Q: What does optB86b-vdW give for Fe substituting for Mn (8-fold site) in Ti2WMn3 [P4/mmm] (16.7% Fe)?
A: The cell spin magnetic moment is 0.000 Bohr magnetons and the largest on-site spin moment is 0.000 Bohr magnetons.

Q: What does HISS give for a (010) slab of potassium fluorozirconate [C2/c, monoclinic] (11.4 Å slab) (remark: doubtful: it includes the strain energy of another functional's geometry)?
A: The specific surface energy is 0.30 J/m².

Task: estimate the PBEsol result for BiZr [P2₁3, cubic].
Answer: average DOS within approximately ±0.4 eV of the Fermi level 0.501 states/eV per atom

Q: What does HSE06 give for S substituting for Se (next to 3 Na, 2 Sc and 1 Y) in Na2YScSe4 [P2/m] (4.17% S)?
A: The computed widest band gap in the vicinity of the Fermi level is 2.421 eV and the computed gap between the highest occupied and lowest unoccupied levels is 2.421 eV.

Q: What does LDA give for a (100) slab of InPSr [Pnma, orthorhombic] (3.7 Å slab)?
A: The conduction band minimum below the vacuum level is 3.19 eV.

Task: estimate the SCAN+rVV10 result for tantalum-site niobium (site 2 of 2) in C₆Ta₃Ti₂V [P1̄, triclinic] (1 out of 6).
Answer: average DOS within approximately ±0.4 eV of the Fermi level 0.340 states/eV per atom

Task: estimate the HISS result for Ge substituting for Ta (13-fold site) in Ta2Se [P4/nmm] (6.25% Ge).
Answer: average DOS within approximately ±0.4 eV of the Fermi level 0.377 states/eV per atom

Task: estimate the r2SCAN result for a film with its surfaces parallel to the (010) planes of AgInS₃Ti (with a thickness of about 8 Å, orientation given in the ordered crystal's own axes) (remark: doubtful).
Answer: vacuum work function 4.42 eV

Task: estimate the r2SCAN result for indium-site tin (site 2 of 2) in In₂N₆Sc₃Y [Pm, monoclinic] (1 out of 4).
Answer: unit-cell parameter a 5.619 Å, b lattice parameter 3.269 Å, lattice parameter c 8.015 Å, average nearest-neighbor distance at the 6-coordinate dopant site 2.249 Å and ΔV/V (per-atom volumes) -0.539 %

Experimentally, undoped YN (Fm-3m) has a band gap of 1.5 eV.
Task: estimate the PBEsol result for Pt substituting for Y in rock-salt YN [Fm-3m] (1 in 16).
Answer: computed widest band gap in the vicinity of the Fermi level 0.357 eV and computed gap between the highest occupied and lowest unoccupied levels 0.000 eV

Q: What does SevenNet-l3i5+D3(BJ) (machine-learned potential) give for TaAsO5 [P4/n]?
A: The wavenumber of the lowest-lying optical phonon at the Brillouin zone centre (negative if imaginary) is 70.00 cm^-1.

Q: What does PBEsol give for Co2PdSe4 [C2/m]?
A: The average DOS within approximately ±0.4 eV of the Fermi level is 0.667 states/eV per atom, the G_H is 34.54 GPa, the modulus of elasticity (Hill average) is 92.81 GPa, the highest phonon frequency at q = 0 for the cell used in the calculation is 256.6 cm^-1, the E_mix (ref. Pd₃Se₄ and Co₃Se₄, both C2/m) is -0.844 meV atom⁻¹ and the ν (Hill average) is 0.344.

Q: What does HSE12s give for indium-site mercury (11-fold site) in AuIn₅Sc [P4/mmm, tetragonal] (1 out of 20)?
A: The average DOS within approximately ±0.4 eV of the Fermi level is 0.369 states/eV per atom.

Q: What does PBEsol give for a neutral Y vacancy (next to 2 As, 1 Ga and 3 Se) in Y6GaAs2Se3 [C2/m] (36-atom cell) (remark: doubtful: it relaxed to a cell whose proportions differ from the given one's by over 8%)?
A: The average DOS within approximately ±0.4 eV of the Fermi level is 0.321 states/eV per atom.

Q: What does HSE06 give for IrCoZn6 [Pmm2]?
A: The computed E_gap is 0.00 eV.

Task: estimate the r2SCAN result for palladium-site silver (5-fold site) in AlPd₃Si₄Sr₂ [C222, orthorhombic] (1 out of 9).
Answer: average DOS within approximately ±0.4 eV of the Fermi level 0.357 states/eV per atom

Task: estimate the AM05 result for gold-site mercury in AuNiPd₂ [P4/mmm, tetragonal] (1 out of 8) (remark: doubtful: it includes the strain energy of another functional's geometry).
Answer: energy of substitution -0.79 eV

Q: What does HSE06 give for antiperovskite CTi₃Tl?
A: The V/N is 15.0 Å^3/atom.

Q: What does HISS give for the (10-10) surface of TaCrN [P31m] (4.4 Å film)?
A: The net magnetization is 0.93 μB/atom.

Q: What does r2SCAN give for Ir substituting for Al in AlB2 [P6/mmm] (1 in 24)?
A: The unit-cell parameter a is 2.996 Å, the lattice parameter c is 3.265 Å, the average nearest-neighbor distance at the 12-coordinate dopant site is 2.411 Å and the ΔV/V (per-atom volumes) is 0.093 %.

Task: estimate the LAK result for F₆MnRa₂ [P3̄m1, trigonal].
Answer: largest on-site spin moment 4.586 Bohr magnetons

Q: What does LDA give for the (11-20) surface of Ti4GaGeN2 [P-6m2] (6.0 Å film) (remark: doubtful: it includes the strain energy of another functional's geometry)?
A: The specific surface energy is 2.42 J/m².

Q: What does WC give for AuGaZn₄ [P4/mmm, tetragonal]?
A: The average DOS within approximately ±0.4 eV of the Fermi level is 0.201 states/eV per atom.

Q: What does PBEsol+DMFT give for the (010) surface of Ni2Si [Pmmn] (5.6 Å film)?
A: The largest paramagnetic-state d-shell local moment at long times is 0.164 Bohr magnetons, the largest instantaneous d-shell magnetic moment is 0.988 Bohr magnetons and the quasiparticle mass renormalisation is 1.445.

Task: estimate the r2SCAN result for Cd substituting for Al in CaCu2AlS4 [I-42m] (1 in 4).
Answer: average DOS within approximately ±0.4 eV of the Fermi level 0.348 states/eV per atom

Q: What does HSE06 give for the (010) surface of KNa2P [Pmmn] (6.4 Å film)?
A: The IP is 2.93 eV.

Q: What does HSE06 give for a (100) slab of Al₃V₅ [I4/mmm, tetragonal] (5.5 Å slab)?
A: The computed E_gap is 0.00 eV.

Q: What does rVV10 give for a neutral tellurium vacancy (site 2 of 2) in Hf₃PtS₄Te₄ [P2/m, monoclinic] (24 atoms/cell)?
A: The average DOS within approximately ±0.4 eV of the Fermi level is 0.396 states/eV per atom.

Q: What does PBEsol give for Pd₈Ru [I4/mmm, tetragonal]?
A: The average DOS within approximately ±0.4 eV of the Fermi level is 1.461 states/eV per atom, the spin polarization near the Fermi level is -0.25 % and the largest on-site spin moment is 1.458 Bohr magnetons.

Task: estimate the r²SCAN+rVV10 result for chromyl fluoride [P2₁/c, monoclinic] (remark: doubtful: a label or description may not fit the structure that was computed).
Answer: computed widest band gap in the vicinity of the Fermi level 3.052 eV and computed gap between the highest occupied and lowest unoccupied levels 3.052 eV

Task: estimate the r2SCAN result for GaIn₂Sb₃ [C2/m, monoclinic] (remark: doubtful: it relaxed to a cell whose proportions differ from the given one's by over 8%).
Answer: elastic Debye temperature θ_D 190.3 K

Task: estimate the OFR2 result for C₅Mo₂Si₃ [Imm2, orthorhombic].
Answer: average DOS within approximately ±0.4 eV of the Fermi level 0.334 states/eV per atom